Calculated properties

With harmonic transition-state theory on optB88-vdW//rev-vdW-DF2, we obtain for the reaction star-C4* → CCC* + C* on Ir(211) (star-C4: three bare carbon atoms around a fourth) (remark: the same calculation in rev-vdW-DF2 missed its lab check on barriers) a base-10 logarithm of the per-site reverse rate constant in s⁻¹ at 300 °C and unit coverages of -1.3.
With PBE0-D3(BJ)//ωB97X-D3(BJ), we obtain for gaseous Ga(vinyl)3 (name: trivinylgallium) (remark: not checked against measurements) a vertical ionization potential of 9.36 eV, an adiabatic ionisation energy of 8.55 eV, an adiabatic electron affinity of 0.35 eV and an E(neutral) − E(anion) at the anion's equilibrium geometry of 0.84 eV.
Calculations on the reaction Si-O + H2O → Si-OH + H-O of one molecule with one Si-O bond in Si2N2O (amorphous) (one typical bond, r = 1.64 Å, θ(Si–O–Si) = 128°, nearest neighbors of attacked Si: 1 O and 3 N, of leaving O: 2 Si) with r²SCAN on r²SCAN+rVV10 geometries (remark: barely checked against measurements; a learned potential made the glass; probably about 0.2 eV too low, to judge by coupled cluster on molecules; the attacked bond doesn't fully break) yield a transition-state energy relative to the gas-phase molecule and pristine glass of 2.61 eV and a barrier to reaction from the molecule's energetically most favourable state beside the bond of 2.56 eV.
With PBEsol, we obtain for Rh(111) with Mn in a quarter of its top layer (remark: the added element's arrangement is assumed) a workfunction of 5.11 eV.
Calculations on a Zn atom (neighbours O at 1.97, 2.04, 2.08 and 2.16 Å; nearest metal Ga at 3.15 Å; 3.43 Å from the defect) at interstitial H (charge +1; as a hydroxyl; nearest metals Ga at 2.4 Å, In at 2.7 Å, In at 2.7 Å, Ga at 3.0 Å and Zn at 3.3 Å) in amorphous In-Ga-Zn oxide (In:Ga:Zn = 1:3:2) with r2SCAN (remark: not checked against measurements; a learned potential made the glass; without the cell's charged background, about 0.2 eV higher per unit of positive charge; with the core hole its sign may differ) yield an initial-state Zn 1s core-level binding energy shift relative to the Zn average in the defect-free film of 0.49 eV and a change in the atom's initial-state Zn 1s binding energy on introducing the defect of 0.47 eV.
With rev-vdW-DF2, we obtain for dicobalt hexacarbonyl tert-butylacetylene adsorbed on bare Cu(111) (0.67 intact molecules per nm²) (remark: partly dissociated, with a bond stretched by over 18%) a length of the shortest adsorbate-to-surface Co-Cu bond of 2.51 angstrom.
With r²SCAN+rVV10, we obtain for AlMe2Cl adsorbed on β-Si3N4(0001) with 6.0 Si-H and 6.0 NH per nm² (0.67 intact molecules per nm²) a total Bader charge summed over the adsorbate atoms, net of nuclear charge of 0.02 e and a vacuum level shift upon adsorption of 0.81 eV.
Calculations on an O atom (neighbours In at 2.07 Å (which has 5 O), In at 2.18 Å (4 O), In at 2.25 Å (5 O), In at 2.44 Å (6 O); 3.7 Å from the defect) at interstitial H (charge -1; as H on metal; nearest metals In at 1.7 Å, Zn at 3.2 Å, Ga at 3.4 Å, Ga at 3.7 Å and Zn at 3.8 Å) in amorphous InGaZnO4 of low density (4.75 g/cm³) with r2SCAN (remark: such values missed their lab check; a learned potential made the glass; usually not the lowest form at this charge) yield a ¹⁷O quadrupolar coupling constant C_Q of -2.41 MHz and a quadrupole asymmetry parameter η of 0.33.
Calculations on P(NCO)3 → P(NCO)2 + NCO (gas phase) with ωB97M-V//ωB97X-D3(BJ) (remark: not checked against measurements) yield a bond strength (BDE, 0 K) of 3.65 eV.
With HSE06 + Boltzmann transport with a constant relaxation time, we obtain for KZrS2 in R-3m (r2SCAN structure) (remark: the same calculation in r2SCAN missed its lab check on Hall coefficients for a constant mean free path; the lattice has imaginary phonons at 295 K in one or more functionals; so anisotropic that a polycrystal's value can lie far from the mean; numerically unsure, as it hardly conducts in one direction) a low-field ordinary Hall constant at 295 K for a field applied along the a direction (positive if hole-like) of -4.10 ×10⁻¹⁰ m³/C, an ordinary part of the weak-field Hall coefficient at 295 K for H//c (R_H < 0 if electron-like) of -3.22 ×10⁻¹⁰ m³/C and a low-field ordinary Hall constant at 295 K, averaged over field directions (positive if hole-like) of -3.81 ×10⁻¹⁰ m³/C.
Calculations on one He atom in amorphous silicon oxycarbide with 9% C and no H (modelled as Si42C10O64) (at one cell's bottleneck, in a ring of 10 Si, 1 C and 9 O atoms, centred 2.34 Å from the nearest atom of the undisturbed glass, closest contact He to O 2.38 Å) with r²SCAN on r²SCAN+rVV10 geometries (remark: not checked against measurements; the glass is a bond-switching model) yield a permeation energy barrier ΔE_perm (top of the easiest pathway through the glass, with the free gas as zero) of 0.16 eV and an E_a for diffusion (highest transition state on the easiest route through the glass vs. the most stable site) of 0.16 eV.
With PBEsol ΔSCF on r²SCAN+rVV10 geometries, we obtain for a C atom (in C9H24HfN3; bonded to 2 H, N and C; one of 3 alike) of the adsorbed product of the step Hf(NEtMe)4 → Hf(NEtMe)3* + NEtMe* on clean Si(100)-p(2×2) with buckled dimers (coverage = 0.85/nm2) (remark: not checked against measurements; the product may have lower forms) a C 1s BE shift from C with 2 H, N and C as bonded neighbors in TEMAH vapor of 0.04 eV.
Calculations on the reaction Ta(N(CH3)2)* → Ta* + N(CH3)2* on N-terminated ε-TaN(10-11) with harmonic transition-state theory on optB88-vdW//rev-vdW-DF2 (remark: the same calculation in rev-vdW-DF2 missed its lab check on barriers) yield a log10 of the forward rate constant in s⁻¹ at 200 °C of 1.4, a log10 of the forward rate constant in s⁻¹ at 300 °C of 3.2, a log10 of the forward rate constant in s⁻¹ at 400 °C of 4.4 and a base-10 logarithm of the per-site reverse rate constant in s⁻¹ at 300 °C and unit coverages of 7.1.
Calculations on a Zn atom (bonded to 3 O; to 4 O without the defect; 1.72 Å from the defect) at an O vacancy (charge 0; the missing O was bonded to 1 In, 1 Ga and 2 Zn; nearest metals Ga at 1.7 Å, Zn at 1.7 Å, Zn at 1.9 Å, In at 2.8 Å and Ga at 3.5 Å) in amorphous InGaZnO_x (In/Ga/Zn molar ratio 1/3/6) with r2SCAN (remark: not checked against measurements; a learned potential made the glass; with the core hole its sign may differ) yield an initial-state Zn 1s core-level binding energy shift relative to the Zn average in the defect-free film of 0.97 eV and a change in the atom's initial-state Zn 1s binding energy on introducing the defect of 0.75 eV.
Calculations on H2* on Si-terminated tetragonal MoSi2(112) precovered with 12.1 Si*/nm² (slab area 1.24 × 10⁻¹⁴ cm² per cell) with rev-vdW-DF2 yield a length of the H–H bond in the adsorbed state of 0.75 angstrom.
Calculations on shear displacement of 1/3[2-1-10] across the (0001) slip plane in Sc in P63/mmc, hexagonal with PBEsol on r²SCAN geometries (remark: not checked against measurements) yield a γ_usf with in-plane atomic positions held fixed and relaxation along the plane normal of 437 mJ/m².
Calculations on the reaction SiMe3(NMe2) → SiMe3* + NMe2* (SiMe3(NMe2) = (dimethylamino)trimethylsilane) on bare TiN(100) surface (1.16 nm² surface unit cell, gas-phase pressure of 10 Pa) with transition-state theory on rev-vdW-DF2//r²SCAN+rVV10 (remark: this method missed its lab check on sticking probabilities; with estimated vibrations) yield a decadic logarithm of the rate coefficient in s⁻¹ for reaction out of the adsorbed state at 250 °C of 1.3.
Calculations on gaseous Rh(PF3)4 (name: tetrakis(trifluorophosphine)rhodium) with r²SCAN-D4//ωB97X-D3(BJ) (remark: not checked against measurements) yield a vertical ionization potential of 8.04 eV, an adiabatic ionisation energy of 6.94 eV, an EA_vert of 2.68 eV, an adiabatic electron affinity of 3.80 eV and an E(neutral) − E(anion) at the anion's equilibrium geometry of 4.71 eV.
With transition-state theory on optB88-vdW//r²SCAN+rVV10, we obtain for ethanol adsorbed on clean Co(0001) (0.84 nm² surface unit cell, gas-phase pressure of 10 Pa) (remark: not checked against measurements) a log₁₀ of the equilibrium fractional surface coverage of the undissociated molecule at 250 °C, reactions excluded of -5.9.
With r²SCAN + Boltzmann transport with a constant relaxation time, we obtain for Sr2Rh5B4 in Fmmm, orthorhombic (r2SCAN-relaxed structure, a < b < c) (remark: this method missed its lab check on Hall coefficients for a constant mean free path) a low-field ordinary Hall constant at 295 K for a field applied along the a direction (positive if hole-like) of 3.71 ×10⁻¹⁰ m³/C, an ordinary Hall effect (OHE) coefficient in a weak b-axis magnetic field at 295 K (negative for electrons) of 7.19 ×10⁻¹⁰ m³/C, an ordinary part of the weak-field Hall coefficient at 295 K for H//c (R_H < 0 if electron-like) of 7.30 ×10⁻¹⁰ m³/C and a low-field ordinary Hall constant at 295 K, averaged over field directions (positive if hole-like) of 6.07 ×10⁻¹⁰ m³/C.
With rev-vdW-DF2, we obtain for the band of the O-H stretch of OH bonded to two Hf (the highest in wavenumber of 3 such; one mode per cell) on amorphous HfO2 with 6.7 OH per nm² (1.2 nm² cell) (remark: such values missed their lab check in r2SCAN+rVV10; one small patch, and a learned potential made the glass) a harmonic vibrational wavenumber ν̃ of 3725 cm⁻¹.
With PBEsol + SOC + Landauer transport, we obtain for the Σ11 (441)/(-2-25)[1-10] asymmetric tilt grain boundary in fcc Au (remark: the same calculation in r2SCAN missed its lab check; a lower structure may exist; may depend on the cell's size) an AR of 0.227 fΩ m², an electron reflection coefficient R (mean), (441) side incidence of 17.4 %, an electron reflection coefficient R (mean), (-2-25) side incidence of 15.9 % and a G/A (Landauer) of 0.7348 ×10¹⁵ S/m².
Calculations on an O atom (neighbours Zn at 1.95 Å (which has 4 O), In at 2.11 Å (5 O), In at 2.16 Å (6 O), In at 2.24 Å (6 O)) in amorphous InGaZnO_x (In/Ga/Zn molar ratio 2/2/1) (defect-free quenched configuration #3, spectral broadening 1 eV, measured ZnO peak used as the energy calibration standard) with r²SCAN with a full core hole (remark: not checked against measurements; a learned potential made the glass) yield a maximum cross-section σ_max of the 1st of 5 O K-edge absorption peaks of 1.04 Mb, an O K-edge XANES peak height (absolute cross section, 2nd of 5 peaks) of 0.85 Mb, a maximum cross-section of the 3rd of 5 peaks in the O K-edge absorption spectrum of 0.77 Mb, an O K-edge NEXAFS peak height (absolute cross section, 4th of 5 peaks) of 0.43 Mb and an O K-edge NEXAFS peak height (absolute cross section, 5th of 5 peaks) of 0.39 Mb.
With optB88-vdW//rev-vdW-DF2, we obtain for surface scission of the Al–N(CH3)2 bond, Al(N(CH3)2)* → Al* + N(CH3)2*, on NiAl(110) with mixed Al/Ni termination (remark: this method puts whole depositions too far uphill) a ΔE_rxn (species adsorbed separately) of 0.96 eV.